Simulation summary

We ran ωB97M-V with measured sublimation enthalpies on the reaction MoF5(g) + 5/4 SiHCl3(g) + 5/4 H2(g) → Mo(s) + 5/4 SiF4(g) + 15/4 HCl(g) (remark: this method missed its lab check) and found that its 298 K reaction enthalpy is -4.29 eV.
We ran ωB97M-V with measured sublimation enthalpies and rev-vdW-DF2's formation energy of the solid on the reaction 2 Co(iPr-amd)2(g) + 11 Al(CH3)3(g) + 19/2 H2(g) → Co2Al9(s) + 2 AlH2(iPr-amd)(g) + 6 CH3CHCH2(g) + 4 HCN(g) + 27 CH4(g) (iPr-amd: N,N'-diisopropylacetamidinate) (remark: this method missed its lab check) and found that its 298 K reaction enthalpy is -11.20 eV.
We ran CCSD(T) with measured sublimation enthalpies on the reaction Ru(PhEt)(chd)(g) + 28 H2O(g) → Ru(s) + 14 CO2(g) + 37 H2(g) (PhEt: ethylbenzene, chd: 1,3-cyclohexadiene) and found that its 298 K reaction enthalpy is 11.97 eV.
We ran ωB97M(2) with measured sublimation enthalpies and rev-vdW-DF2's formation energy of the solid on the reaction 13 Al(CH3CH(CH2)CH3)3(g) + 3 TiI4(g) → Ti3Al(s) + 12 Al(CH3CH(CH2)CH3)2I(g) + 15/2 CH3CH(CH3)CH3(g) + 15/2 CH3C(CH2)CH3(g) (remark: the same calculation in ωB97M-V missed its lab check) and found that its 298 K reaction enthalpy is -1.94 eV.
When the reaction Ti(CH3)2Cp2(g) + 2 SiH3N(CH3)2(g) → TiSi2(s) + 2 CpH(g) + 2 CH3NCH2(g) + 1/2 C2H4(g) + 3 H2(g) + CH4(g) is calculated with CCSD(T) with measured sublimation enthalpies and rev-vdW-DF2's formation energy of the solid, the 298 K reaction enthalpy is 2.33 eV.
When the reaction 6 [AlH(CH3)2]2(g) + 1/2 [ScBr3]2(g) → Al3Sc(s) + 6 Al(CH3)3(g) + 3 Al(CH3)2Br(g) + 6 H2(g) is calculated with ωB97M(2) with measured sublimation enthalpies and rev-vdW-DF2's formation energy of the solid (remark: the same calculation in ωB97M-V missed its lab check), the 298 K reaction enthalpy is 3.55 eV.
When the reaction 1/4 [Al(N(CH3)2)3]2(g) + Cu(P(CH3)3)Cp(g) → Cu(s) + 1/2 Al(N(CH3)2)2Cp(g) + 1/2 CpH(g) + P(CH3)3(g) + 1/2 CH3NCH2(g) is calculated with ωB97M(2) with measured sublimation enthalpies (remark: the same calculation in ωB97M-V missed its lab check), the 298 K reaction enthalpy is 1.42 eV.
We ran ωB97M(2) with measured sublimation enthalpies and rev-vdW-DF2's formation energy of the solid on the reaction 2 Co(EtCp)2(g) + SiHCl3(g) → Co2Si(s) + 11/3 cyclo[C(CHCH3)CHCHCHCH](g) + 7/6 C2H4(g) + 3 HCl(g) (remark: the same calculation in ωB97M-V missed its lab check) and found that its 298 K reaction enthalpy is 7.55 eV.
We ran ωB97M(2) with measured sublimation enthalpies and rev-vdW-DF2's formation energy of the solid on the reaction Ru(CO)5(g) + 2 Al(C2H5)3(g) → RuAl2(s) + 6 C2H4(g) + 5 CO(g) + 3 H2(g) (remark: the same calculation in ωB97M-V missed its lab check) and found that its 298 K reaction enthalpy is 5.30 eV.
When the reaction Co(CO)3(NO)(g) + 3/2 O2(g) → Co(s) + 3 CO2(g) + NO(g) is calculated with ωB97M(2) with measured sublimation enthalpies (remark: the same calculation in ωB97M-V missed its lab check), the 298 K reaction enthalpy is -4.44 eV.
We ran ωB97M(2) with measured sublimation enthalpies and rev-vdW-DF2's formation energy of the solid on the reaction TaH3Cp2(g) + 4 SiH3Cl(g) → TaSi2(s) + 2 CpH(g) + 2 SiH2Cl2(g) + 9/2 H2(g) (remark: the same calculation in ωB97M-V missed its lab check) and found that its 298 K reaction enthalpy is -0.19 eV.
We ran ωB97M-V with measured sublimation enthalpies and rev-vdW-DF2's formation energy of the solid on the reaction Co(Me-amd)2(g) + 2/3 Si3H8(g) → CoSi2(s) + 2 CH3CHNCH3(g) + 2 HCN(g) + 11/3 H2(g) (Me-amd: N,N'-dimethylacetamidinate) (remark: this method missed its lab check) and found that its 298 K reaction enthalpy is 0.11 eV.